Computed values

spinel Ge3N4 by r2SCAN => electron effective mass 0.42 m0
Tl2Al2Sb2O7 in P-3m1 by r2SCAN => electron effective mass 0.57 m0
CsLiMnS2 in I-4m2 by r2SCAN => electron effective mass 1.92 m0
Ag2SeO3 in P31m by r2SCAN => electron effective mass 0.65 m0